Calculated properties

We ran rVV10 on triclinic C10H6Br2AgAt4N2 (P-1, triclinic) (at a pressure of 1 GPa) and found that its calculated bandgap energy is 0.0 eV.

When hexagonal Fe6GaGe (P-6m2, hexagonal) is calculated with SCAN, the calculated bandgap energy is 0.0 eV.

We ran HSE06 on monoclinic C13H11Br2N2Sb (Cm, monoclinic) (at a pressure of 2 GPa) and found that its calculated bandgap energy is 2.9 eV.

When rhombohedral Sc2Ti2Ir3 (R-3m, rhombohedral) is calculated with SG4, the calculated bandgap energy is 0.0 eV.

When C10H6F6N2O2 (P-1) (at 4 GPa) is calculated with revM11, the calculated bandgap energy is 8.9 eV.

When monoclinic Cs2AsGeH (P2_1/m, monoclinic) is calculated with HSE06, the calculated bandgap energy is 0.9 eV.

When CdClI (P-1) is calculated with DD-r²SCANH, the calculated bandgap energy is 4.4 eV.

When Ti2Nb3Ru5 (P4/mmm) (+1.5% shear strain between [001] and [110]) is calculated with HISS, the calculated bandgap energy is 0.0 eV.